Bi₂ZnZr₆ in P-62m, hexagonal by DFT-r2SCAN -> formation energy from the elements -0.41 eV per atom
Co₂Ge in Pnma, orthorhombic by DFT-r2SCAN -> formation energy from the elements 0.01 eV per atom
Be₃Co in Fm-3m, cubic by DFT-r2SCAN -> shear modulus 93 GPa, elastic modulus (E) 233 GPa
AlCuZr in Imma, orthorhombic by DFT-r2SCAN -> shear modulus 82 GPa, elastic modulus (E) 202 GPa
F₆MnNi in R-3, rhombohedral by r²SCAN+U -> shear modulus 40 GPa, elastic modulus (E) 89 GPa
BaCdFP in P4/nmm, tetragonal by DFT-r2SCAN -> compression modulus 53 GPa
AlFeO₆Sr₂ in P4/mmm, tetragonal by r²SCAN+U -> formation energy from the elements -2.60 eV per atom
CoFeP in Pnma, orthorhombic by DFT-r2SCAN -> compression modulus 192 GPa
MoPd8 in I4/mmm, (301) surface by DFT-r2SCAN -> E_vac − EF 5.02 eV
AgAs₂In₃S₂ in P-4m2, tetragonal by r²SCAN+rVV10 -> total magnetic moment per atom 0.00 Bohr magnetons per atom
CuHf₃Si₃ in C2/m, monoclinic by DFT-r2SCAN -> shear modulus 101 GPa, elastic modulus (E) 252 GPa
K3Au3Sb2 in R-3m by r²SCAN+rVV10 -> compression modulus 25 GPa
Cl₆Li₃Tl in C2/m, monoclinic by DFT-r2SCAN -> formation energy from the elements -1.57 eV per atom
(0001) GeInSe surface in R-3m, rhombohedral by DFT-r2SCAN -> ionization potential (IP) 5.73 eV
Co₂MgSi in P4/mmm, tetragonal by DFT-r2SCAN -> average volume per atom 11.8 A^3/atom
Nb₂O₁₇Zr₆ in C2, monoclinic by DFT-r2SCAN -> average volume per atom 10.8 A^3/atom